Calculations on RbAlH2 (Pnma) with r²SCAN yield a splitting of the top two valence bands of 0.00 eV.

With r²SCAN, we obtain for ScSe (P63/mmc) an Im ε_inter at ħω = 3 eV of 4.2 and an Im ε_inter at ħω = 5 eV of 10.